{"formula": "Bi2 Ca5 Sb2", "sg": "Cmce, No. 64", "xc": "r2SCAN+rVV10", "net magnetic moment μ [μB/atom]": 0.00}
{"formula": "Mo2SBr2", "sg": "Cmcm", "xc": "AMSET without the carriers' screening of phonons (r2SCAN's bands fitted to HSE06's, with spin-orbit coupling)", "AMSET electron drift mobility at T = 600 K [cm²/Vs]": 15, "maximum n-type power factor at 600 K (AMSET) [μW/(cm K²)]": 7.4, "n-type Seebeck coefficient S (10¹⁹ cm⁻³, 600 K, AMSET) [uV/K]": -451, "zT_max (n-type, 600 K, assumed κ_lat)": 0.40, "electron drift mobility along the second-best axis at T = 600 K from AMSET [cm²/Vs]": 19, "polar optical phonon scattering rate of electrons in the pure crystal at 600 K [per ps]": 68.6}
{"formula": "TlGaTe2", "sg": "I4/mcm", "xc": "r²SCAN", "r2SCAN high-frequency relative permittivity": 11.10}
{"formula": "As1 Au2 Cu1 O4", "sg": "P1, No. 1", "case": "temperature: 300", "xc": "PET-OMAD, anharmonic (SCPH), static frequency at 300 K, on a structure that the potential relaxed and DFT didn't", "static frequency of the lowest-lying zone-centre optic mode at room temperature by SCPH with a machine-learning interatomic potential [cm⁻¹]": 49}
{"formula": "Nd4SbTe3", "sg": "Cmmm", "xc": "r2SCAN+rVV10", "plasma energy (minimum over polarisation directions) [eV]": 4.21, "ratio of the second-largest to the largest principal plasma energy": 0.93, "flat-surface absorptance averaged over the solar spectrum [%]": 51, "localised surface plasmon Q factor (−ε1/ε2) for 800 nm light": 1.31, "R at 800 nm [%]": 57, "ΔR between polarizations at 800 nm [points]": 5}
{"formula": "ordered Mg₀.₈Hg₀.₂Se", "sg": "R3m, No. 160", "case": "(112̄0) facet", "xc": "r²SCAN", "E_vac − E_VBM [eV]": 5.87}
{"formula": "As2 Mo3 O12", "sg": "P2₁/c, No. 14", "xc": "HSE06", "net magnetic moment μ [μB/atom]": 0.00}
{"formula": "Cu2 S2 Sr1", "sg": "I4₁/amd, No. 141", "xc": "r²SCAN", "formation energy [eV atom⁻¹]": -1.08}
{"formula": "Co3 Li4 Nb2 O16 Ti3", "sg": "Cm, No. 8", "xc": "r2SCAN+U", "bulk modulus B0 [GPa]": 130}
{"formula": "Nb1 Sb1", "sg": "Cmcm, No. 63", "xc": "r²SCAN", "formation energy [eV atom⁻¹]": -0.29}
{"formula": "MnBe2", "sg": "P63/mmc", "case": "(20-21) surface", "xc": "r²SCAN", "surface energy [J m⁻²]": 2.66}
{"formula": "YNiGe2", "sg": "Cmcm", "xc": "r²SCAN", "net transport spin polarization along the majority-spin direction [%]": 0.00, "lowest intraband plasma frequency over all polarization directions [eV]": 3.52, "maximum plasma frequency over all directions [eV]": 4.99, "ρλ [10⁻¹⁶ Ω m²]": 15.5, "ρλ along the best axis [10⁻¹⁶ Ω m²]": 13.0, "ρ0λ along the worst transport axis [10⁻¹⁶ Ω m²]": 23.4}
{"formula": "O5 Sc2 Sn1", "sg": "Cmc2₁, No. 36", "xc": "HSE06", "theoretical min. direct gap [eV]": 5.16}
{"formula": "Ni", "sg": "Fm-3m", "xc": "PBEsol", "formation energy [eV atom⁻¹]": 0.00}
{"formula": "Ge1 In1 Se3", "sg": "R3̄, No. 148", "xc": "r2SCAN+rVV10", "net magnetic moment μ [μB/atom]": 0.00}
{"formula": "As1 Ge1 Se1", "sg": "C2/m, No. 12", "xc": "rev-vdW-DF2", "net magnetic moment μ [μB/atom]": 0.00}